DFT results

compound & symmetry & functional & remark & ⟨vF⟩ [10⁵ m/s] \\
\hline
hexagonal HfPo & No. 194 & WC & doubtful & 3.785 \\